With r2SCAN, we obtain for orthorhombic SrLuRuH5 in Imm2, No. 44 a net moment of 0.0 μB/atom.
With optB86b-vdW, we obtain for hexagonal HgO in P63mc, No. 186 a net moment of 0.0 μB/atom.
Calculations on monoclinic HfTaTe6 in Pm, No. 6 with r2SCAN+rVV10 yield a net moment of 0.0 μB/atom.
Calculations on LiAg2 in P-3m1 with optB86b-vdW yield a net moment of 0.0 μB/atom.
With r2SCAN, we obtain for Nb5Co3B10 in C2/m a net moment of 0.0 μB/atom.
With r2SCAN+rVV10, we obtain for rhombohedral In4Sn in R-3m, No. 166 a net moment of 0.0 μB/atom.
With r2SCAN, we obtain for KNi3Bi5 in P6mm a net moment of 0.0 μB/atom.
With r2SCAN, we obtain for trigonal SrZn2Sb2 in P-3m1, No. 164 a net moment of 0.0 μB/atom.
Calculations on orthorhombic CaIrIn4 in Pmma, No. 51 with r2SCAN yield a net moment of 0.0 μB/atom.
With r2SCAN, we obtain for monoclinic Ba3Lu4(PO4)6 in P21, No. 4 a net moment of 0.0 μB/atom.
Calculations on orthorhombic CaRhAs in Pnma, No. 62 with r2SCAN yield a net moment of 0.0 μB/atom.
With r2SCAN, we obtain for tetragonal LiPd5P in P4/mmm, No. 123 a net moment of 0.0 μB/atom.